DFT results

r2SCAN predicts that Sn4SiCGe4 (space group P1) has an energy of mixing from Si5CGe4 and Sn5CGe4 in the I-4 structure of 5.573 meV/atom.